DFT results

Calculations on a stack of α-In2Se3 (fourfold side down), α-In2Se3 (fourfold side down) and α-In2Se3 (fourfold side up) (bottom to top) in AbBcA CbBaC AcBbA stacking (sites lettered from the bottom, anions in capitals) with rev-vdW-DF2 (remark: not checked against measurements) yield a lattice constant (fixed at the monolayer value) of 4.057 Å.
Calculations on a 5-layer stack of BN in Ab Ca Ac Ca Ab stacking (sites lettered from the bottom, anions in capitals) with DFT-LDA (remark: not checked against measurements) yield a lattice constant (fixed at the monolayer value) of 2.489 Å, a ΔV (top vacuum − bottom vacuum) of 0.0 mV and an out-of-plane 2D polarization (positive upward) of 0.000 pC/m.
Calculations on a 4-layer stack of InSe in AbbA BccB CbbC BccB stacking (sites lettered from the bottom, anions in capitals) with DFT-LDA (remark: not checked against measurements) yield a lattice constant (fixed at the monolayer value) of 3.951 Å, a ΔV (top vacuum − bottom vacuum) of -13.6 mV and an out-of-plane 2D polarization (positive upward) of -0.120 pC/m.
Calculations on an AbA BcB CaC AbA homostructure of 4 WSe2 monolayers (sites lettered from the bottom, anions in capitals) with r2SCAN+rVV10 yield a lattice constant (fixed at the monolayer value) of 3.303 Å, a ΔV (top vacuum − bottom vacuum) of -143.6 mV and an out-of-plane 2D polarization (positive upward) of -1.271 pC/m.
Calculations on a 3-layer stack of WSi2N4 in AbBcBbA CaAbAaC AbBcBbA stacking (sites lettered from the bottom, anions in capitals) with rev-vdW-DF2 (remark: not checked against measurements) yield a lattice constant (fixed at the monolayer value) of 2.909 Å, a layer-layer binding energy per vdW interface of 23.54 meV/Å², a ΔV (top vacuum − bottom vacuum) of 0.0 mV and an out-of-plane 2D polarization (positive upward) of 0.000 pC/m.
With rev-vdW-DF2, we obtain for a parallel bilayer of boron phosphide on WS2 sliding from AbA Bc to AbA Ca stacking (sites lettered from the bottom, anions in capitals, strained to a common lattice) (remark: not checked against measurements) a lattice const. of 3.190 Å.
With optB86b-vdW, we obtain for the AbA BcB CbC BaB polytype of 4-layer MoSe2 (sites lettered from the bottom, anions in capitals) (remark: not checked against measurements) a lattice constant (fixed at the monolayer value) of 3.291 Å, a layer-layer binding energy per vdW interface of 25.10 meV/Å², a ΔV (top vacuum − bottom vacuum) of -105.0 mV and an out-of-plane 2D polarization (positive upward) of -0.930 pC/m.
Calculations on a 5-layer stack of WS2 in AbA BcB CaC AcA BaB stacking (sites lettered from the bottom, anions in capitals) with rev-vdW-DF2 (remark: not checked against measurements) yield a lattice constant (fixed at the monolayer value) of 3.170 Å, a layer-layer binding energy per vdW interface of 22.63 meV/Å², a ΔV (top vacuum − bottom vacuum) of -61.2 mV and an out-of-plane 2D polarization (positive upward) of -0.542 pC/m.
Calculations on α-In2Se3-like monolayer Ga2Se3 (at +1% biaxial strain, relaxed from a polar start, fourfold metal below and sixfold above) with DFT-LDA (remark: not checked against measurements) yield a lattice const. of 3.773 Å, a thickness measured from the bottom atomic plane to the top atomic plane of 6.22 Å, a height of the middle anion above the metals' mean of 0.380 Å, an out-of-plane 2D polarization (positive upward) of -10.51 pC/m, a step in the planar-averaged electrostatic potential, upper vacuum minus lower of -1.187 V and a mean in-plane 2D stress (positive if tensile) of 1.27 N/m.
Calculations on a 5-layer stack of MoS2 in AbA BcB CbC BcB CbC stacking (sites lettered from the bottom, anions in capitals) with rev-vdW-DF2 (remark: not checked against measurements) yield a lattice constant (fixed at the monolayer value) of 3.163 Å, a layer-layer binding energy per vdW interface of 22.74 meV/Å², a ΔV (top vacuum − bottom vacuum) of -63.1 mV and an out-of-plane 2D polarization (positive upward) of -0.559 pC/m.
With optB86b-vdW, we obtain for a bilayer of H-WSTe (S-W-Te from the bottom) on WSe2 sliding from AbA BcB to AbA CaC stacking (sites lettered from the bottom, anions in capitals, strained to a common lattice) (remark: not checked against measurements) a lattice const. of 3.320 Å, a change in the potential step ΔV = V(vacuum above) − V(vacuum below) of 138.4 mV and a switchable out-of-plane polarization P_2D (half the absolute change in dipole per area) of 0.613 pC/m.
With optB86b-vdW, we obtain for a pair of identically oriented GaSe monolayers undergoing interlayer slip from AbbA BccB to AbbA CaaC stacking (sites lettered from the bottom, anions in capitals) (remark: not checked against measurements) a lattice constant (fixed at the monolayer value) of 3.773 Å, a change in the potential step ΔV = V(vacuum above) − V(vacuum below) of 48.6 mV, a switchable out-of-plane polarization P_2D (half the absolute change in dipole per area) of 0.215 pC/m, a monolayer C11^2D of 73.6 N/m and a monolayer C12^2D of 16.7 N/m.